Computed values

SevenNet-l3i5 (machine-learned potential) predicts that Zr4S5O3 [Pm] (remark: doubtful: the cell and its end members may not have kept one structure) has a mixing enthalpy with respect to Pnma ZrO2 and Pnma ZrS2 of 86.57 meV atom⁻¹.